Computed values

Crystal; Space group; Method; Result
ordered Mg0.8Zn0.2Se; R3m, rhombohedral; GW (G0W0 from r2SCAN); "theoretical least direct gap 3.64 eV; quasiparticle weight at valence top 0.78; quasiparticle weight at conduction bottom 0.81; theoretical band gap with spin-orbit coupling 3.52 eV; theoretical least direct gap with spin-orbit coupling 3.52 eV"
Ca3Zn2Ge2; C2/m, monoclinic; r2SCAN meta-GGA; "states at the Fermi level per eV per atom of its element (Ca 3d) 0.32; states at the Fermi level per eV per atom of its element (Zn 3d) 0.006; states at the Fermi level per eV per atom of its element (Ge 4s) 0.034; states at the Fermi level per eV per atom of its element (Ge 4p) 0.37"
KTlMnF6; P-31c; r2SCAN+U; "energy above hull 103 meV/atom; density 4.33 g/cm³; formation energy with spin-orbit coupling -2.551 eV/atom"
BaNiRuGe2; I-4m2, tetragonal; r2SCAN meta-GGA; volume 20.8 Å³/atom